DFT results

Pb6Sn2Te3S5 in Cm was studied in r2SCAN (remark: doubtful: the cell and its end members may not have kept one structure), where its mixing energy relative to Pb3SnS4 and Pb3SnTe4 in the R-3m structure equals 38.58 meV per atom.